Formula, Space group, System, Method, Remark, Result
(001) K4Ba10CuNb15O50 surface, "P2/m, monoclinic", on: cation, DFT-r2SCAN, -, Ead of H2O on a metal(loid) cation -0.70 eV; Ead of NH3 on a metal(loid) cation -1.27 eV; relative energy of adsorption ΔEad(H2O) − ΔEad(NH3) at a surface metal or metalloid ion 0.56 eV
(105) YFeNiSi2 surface, "I-4m2, tetragonal", -, DFT-r2SCAN, -, γ_surf 1.76 J m-2
BiGeSe2I, "C2/m, monoclinic", -, DFT-HSE06, -, calculated smallest direct gap 1.21 eV
Cu3PSe2S2, "Pmn2_1, orthorhombic", -, DFT-HSE06, -, atomic volume 19.1 A^3/atom
CsAl7O2N6, "I-4m2, tetragonal", -, r2SCAN+rVV10, -, shear modulus G 87 GPa; tensile modulus 222 GPa
YbNi2As2, P4/nmm, "(112) surface, no spin", DFT-r2SCAN, -, E_vac − EF 4.19 eV
Mn2FeGaAl2, "Pmmm, orthorhombic", -, DFT-r2SCAN, -, atomic volume 13.6 A^3/atom
Au2Al3Sn, "R-3m, rhombohedral", -, DFT-r2SCAN, -, magnetic moment 0.00 μ_B/atom
GdIn17GeSe8S9, R3m, -, DFT-HSE06, -, calculated smallest direct gap 1.13 eV
KAgMgSnO4, "P2_1/c, monoclinic", -, r2SCAN+rVV10, no self-trapped carrier was found, energy gain upon hole self-trapping 0.00 eV
KLiCa2Mn2V4(PO4)6, "P1, triclinic", -, r2SCAN+U, -, bulk elastic modulus 98 GPa
InTeCl, P213, -, r2SCAN+rVV10, -, atomic volume 32.3 A^3/atom